Task: estimate the WC result for a trigonal InGaSb2(11-20) slab (P3m1) (thickness t = 6.7 Å).
Answer: ionization energy 4.8 eV

Q: What does PET-MAD-S 1.6 (machine-learned potential) give for a freestanding sheet of rhombohedral SbGaSe2Te (R3m) (1-layer slab) (remark: doubtful: it includes the strain energy of another functional's geometry)?
A: The ΔE_f is -0.3 eV per atom.

Task: estimate the PET-OMAD-S (machine-learned potential) result for the Zn_Cd (q = 0) defect in tetragonal Cd2ZnTe3 (I-4m2) (30-atom supercell, elemental reference states).
Answer: E_f 0.0 eV

Q: What does PBEsol give for monoclinic Al4As3P (Cm)?
A: The V/N is 22 A^3/atom.